compound  space group  system  functional  remark  result
Mg3FeSi2O8  Pmc21  +2.25% uniaxial strain along [010]  r2SCAN  -  lattice constant a 5.990 Å; lattice constant b 4.856 Å; lattice constant c 10.16 Å; density 3.516 g/cm³; mean distance to the nearest neighbour 1.759 Å; shortest distance from Mg to its first shell of neighbours 2.052 Å
ordered Cd0.5Zn0.5Se0.5Te0.5  R3m  -  revPBE+D3(BJ)  without LO-TO splitting  top optical phonon 213 cm-1